DFT results

Formula  Space group  Case  Theory  Surface energy [J/m^2]
cesium tetrachloroaluminate (CsAlCl4)  Pnma, No. 62  (100)-oriented surface, 5.8 Å thick film  HSE06 hybrid DFT  0.05
Ti2NbVO8  Imm2, No. 44  (010)-oriented surface, 9.8 Å thick film  r2SCAN meta-GGA  0.76